r2SCAN on r2SCAN+rVV10 geometries run on bare anatase TiO2(101), C atom (bonded to 3 H and C; one of 2 alike) of intact adsorbed AlMe2(OiPr), coverage 0.86 per nm² finished: ground-state q_Bader(C) = -0.01 e, C Bader charge (core-hole state, incl. hole charge) = -1.11 e, screening electrons gained by the adsorbate with the core hole (Bader count, which overstates charge transfer) = 0.13, initial-state C 1s CLS range over like atoms (max − min) = 0.20 eV
r2SCAN on r2SCAN+rVV10 geometries run on isolated slab with 6 metal-atom layers built from bulk P21/c HfO2 in the (-111) orientation, with 2 H2O taken up on each face, doped with 2 N for O and 1 O vacancy per 44 Å² cell, dopants in the second cation layer (remark: the same calculation in r2SCAN+rVV10 missed its lab check) finished: dopant segregation energy ΔE_seg from the middle of the film (negative when favoured) = -0.031 eV per N
r2SCAN+rVV10 run on polar orthorhombic (Pca21) ZrO2 with La on 12.5% of the cation sites and compensating vacancies on 3.12% of the O sites, epitaxially strained to the (001) plane of the polar phase at 0% biaxial strain, in its own lowest-energy orientation, single Zr28La4O62 SQS (remark: the best-oriented polar phase is strongly distorted) finished: volume per cation = 35.21 Å^3, average in-plane normal stress, (σ1 + σ2)/2, tension positive = 0.0 GPa
harmonic transition-state theory on RPBE//rev-vdW-DF2 run on Co(CO)4_ads → Co(CO)3_ads + CO_ads on the Al/Co-terminated (110) face of CoAl (areal density of preadsorbed Co = 17.6 nm⁻²), in-plane cell area 0.91 nm² (remark: may include the slab's own magnetism; an adsorbed state may be short-lived; it may split as it lands; may be too fast, as any rise to the separated fragments isn't counted) finished: lg(k_fwd/s⁻¹) at 200 °C = 7.0, lg(k_fwd/s⁻¹) at 300 °C = 8.1, lg(k_fwd/s⁻¹) at 400 °C = 8.8
DFT (r2SCAN) run on amorphous In-Zn oxide (In:Zn = 2:1), In atom (bonded to 5 O; to 6 O without the defect; 2.34 Å from the defect) at an O vacancy holding two H (charge +2; as one H on metal and a hydroxyl; the missing O was bonded to 4 In; nearest metals In at 2.1 Å, In at 2.3 Å, In at 2.3 Å, In at 2.7 Å and Zn at 3.7 Å) (remark: such values missed their lab check, which had only other elements; a learned potential made the glass) finished: ¹¹⁵In quadrupole coupling C_Q (eQV_zz/h) = -146 MHz, quadrupole asymmetry parameter η = 0.82
r2SCAN-D4//ωB97X-D3(BJ) run on gas-phase protolysis MoH2(EtCp)2 + HCl → MoH(EtCp)2Cl + H2 (remark: the same calculation in ωB97M-V missed its lab check on activation energies) finished: enthalpy of the singlet transition state relative to the separated reactants at 298 K = 95.5 kJ/mol
harmonic transition-state theory on rev-vdW-DF2 run on the reaction Ru(EtCp)(dmpd)* → Ru(CH3C(CH)CHC(CH2)CH3)(EtCp)* + H* on Ru(10-15) precovered with 1.2 (EtCp) per nm², 1.69 nm² cell, dmpd: 2,4-dimethylpentadienyl (remark: this method missed its lab check on clean surfaces' barriers; may be too fast, as any rise to the separated fragments isn't counted) finished: lg(k_fwd/s⁻¹) at 200 °C = 10.2, lg(k_fwd/s⁻¹) at 300 °C = 10.7, lg(k_fwd/s⁻¹) at 400 °C = 11.0, base-10 logarithm of the reaction probability per incident gas molecule at 300 °C, if not blocked by the layer = 0.0
r2SCAN with HSE06 band edges run on zircon (ZrSiO4), Au_Zr center, under the most favourable growth conditions for the dopant, Δμ_Au = 0 eV and Δμ_Zr = -9.29 eV relative to the elemental phases (remark: not checked against measurements) finished: E_f(q = -3, EF = E_VBM) = 15.21 eV, formation energy (EF = Eg/2) = 3.96 eV
B3LYP-D4/C-PCM run on cleavage of the Si-O bond of Si(CH3)2-O by HF2⁻ in aqueous solution, ring Si(CH3)2O(SiH2O) (cluster model of a low-k organosilicate), 3 extra explicit H2O, [etchant] = 1 M, associative pathway (remark: this method missed its lab check) finished: Gibbs free energy increase at 25 °C between the two points that define the ωB97M-V barrier = 35.4 kJ/mol
RPBE run on Ti replacing Cu at the Σ5 [001](210) symmetrical tilt boundary of fcc Cu, GB coverage: 1 Ti/(0.14 nm²), loading: tension along the GB normal, T: 0 K, lateral lattice: fixed, bicrystal: 30 sites, min. width: 3.6 Å, GB spacing: 12 Å (remark: not checked against measurements; the boundary with Ti rearranged before its highest stress) finished: change in peak tensile stress relative to the pristine grain boundary = -10.9 %
r2SCAN ΔSCF run on a-InGaZnO4 obtained at a quenching rate of 270 K ps⁻¹, O atom (of those within 4 Å) whose 1s level changes most at an O vacancy (charge +2) (remark: not checked against measurements; a learned potential made the glass; some sites aren't minima in HSE06; some sites include a lasting rearrangement of the glass) finished: O 1s XPS BE shift variability between sites (1 SD, n = 34) = 0.56 eV
rev-vdW-DF2 run on CH3OH on Cp-precovered Rh(111) (1.9 Cp/nm²), in-plane cell area 1.57 nm² finished: total net Bader charge summed over the adsorbate atoms = -0.08 e, work-function difference between the surface with and without the adsorbate = 0.11 eV, maximum harmonic vibrational wavenumber of the adsorbate = 3258 cm⁻¹
r2SCAN+rVV10 with HSE06 band edges run on Ge4SeS3 (P-1), interstitial Si, an ordered alloy, with the pure elements as reservoirs (remark: a lower state may be missing; not checked against measurements) finished: formation energy (EF = Eg/2) = 2.05 eV, most stable charge state with the Fermi level at midgap = -2 e
HISS run on a Si vacancy near the interface of nitrided SiO2 on the polar faces of 4H-SiC, 3.2 Å into the 4H-SiC from interface 1, the Si face, (0001), of 4H-SiC against nitrided SiO2, at a site bonded to 4 C (remark: one site in one model; shallow levels aren't counted; the defect moves or rebonds away from this site; its rebonding leaves an atom further out short of a bond; a broken-symmetry spin state) finished: stable charge state in the p-type limit (EF at the top of the 4H-SiC valence band) = 2 e, stable charge state for EF at the 4H-SiC conduction band minimum = -3 e
r2SCAN+rVV10 run on cluster of 3 magnesium atoms on a (0001)-oriented 4H-SiC substrate passivated with one H per uppermost Si atom, energetically preferred 3D or upright adsorption geometry finished: closest Mg···Mg contact within the cluster = 3.24 Å, nearest-neighbor distance to a surface H atom = 3.44 Å, Σq_Bader over the cluster atoms = 0.09 e, ms of the cluster (Hirshfeld, net) = 0.0 μB, cluster adhesion energy referenced to the unrelaxed gas-phase cluster in its supported shape (positive means bound) = 0.23 eV
DFT (r2SCAN) run on O vacancy occupied by a single H atom in amorphous In-Ga-Sn-O (In:Ga:Sn = 4:1:1), charge state 0, H–In bond lengths 2.01, 2.09 and 2.37 Å, nearest H–O distance 2.60 Å (remark: a learned potential made the glass) finished: Bader charge of H = -0.47 e
hybrid DFT (HSE06) run on O on N's site with added H near the interface of Si3N4 on the polar faces of GaN, d = 1.4 Å into GaN, interface 1: Ga-polar GaN(0001)/Si3N4 (remark: one site in one model; not checked against measurements) finished: energy gain on capture of a neutral H atom from vacuum (Fermi level at the GaN conduction-band minimum, positive if exothermic) = 2.26 eV
optB88-vdW//rev-vdW-DF2 run on reaction Cu(hfac)(vtms)* → Cu(vtms)* + hfac* on Al/Cu-terminated η2-CuAl(001) (axes b < c < a), hfac: hexafluoroacetylacetonate, vtms: vinyltrimethylsilane, SiC5H12 (remark: the same calculation in rev-vdW-DF2 missed its lab check; it probably has a faster way to split) finished: forward activation barrier from the adsorbed reactant = 0.26 eV, apparent activation barrier, referenced to the gas-phase reactant = -3.81 eV
PBEsol ΔSCF on r2SCAN+rVV10 geometries run on fluorinated (001)-oriented m-ZrO2 slab with 7.5 bridge-bonded F atoms per nm², C atom (in C3H9Si; bonded to 3 H and Si; C-Si 1.86 Å; one of 2 alike) of reacted SiMe3Cl (split into C3H9Si (on O) and Cl (on Zr)), adsorbed at an areal density of 0.93/nm² (remark: not checked against measurements; other products may be lower) finished: C 1s binding energy shift relative to C bonded to 3 H and one Si in gas-phase SiMe3Cl = -0.99 eV
TASK run on a Si dangling bond (backed by two Si and one O) with added O near the interface of HfO2/SiO2 on Si(001), 0.5 Å into the Si from interface 4, the lower (001) face of Si against SiO2 (remark: one site in one model; shallow levels aren't counted; a lower structure may be missing; the passivant also bonds to other atoms; includes a wider rearrangement of the stack) finished: charge state stable for all Fermi levels in the Si band gap = -1 e
rev-vdW-DF2 run on an adlayer of CH2CHCHCH2 on Ir(100), 1.19 nm² cell (remark: a forced packing, past saturation) finished: E_ads per adsorbate at 4.2 nm⁻² (average, negative = bound) = -2.03 eV
DD-PBE0 on HSE06 geometries run on MgO (Fm-3m), B on Mg's site next to Sc on Mg's site, charge -1, spin 1/2, about Cs symmetry, nucleus: O with 5 Mg at 1.96 to 2.06 Å, 2.73 Å from the atom with the most spin, mean of 2 alike finished: isotropic hyperfine interaction with the oxygen-17 nucleus = -39.2 MHz, ¹⁷O anisotropic HFCC A_aniso (A∥ = A_iso + 2A_aniso) = -4.67 MHz, electric quadrupole interaction constant eQV_zz/h of O-17 = 1.56 MHz, spin-up minus spin-down electron count in the atom's Voronoi cell = 0.039 electrons
hybrid DFT (HSE06) run on tetragonal SrTiO3 (I4/mcm), Ir on Ti's site, charge +2, spin 3/2, about C1 symmetry (remark: some of the distortion may be the host's own) finished: spin population summed over all Ir atoms = 1.61 electrons, spin population summed over all O atoms = 1.39 electrons, spin population summed over all Sr atoms = 0.02 electrons, spin population summed over all Ti atoms = -0.01 electrons
DFT (r2SCAN) run on interstitial H in amorphous In-Si oxide (In:Si = 5:1), 155-atom sample no. 3 (remark: a learned potential made the glass; the activation energy is too high, to judge by measurements on In-Ga-Zn oxides) finished: percolation threshold energy for long-range hopping above the most stable site, charge state +1 = 1.53 eV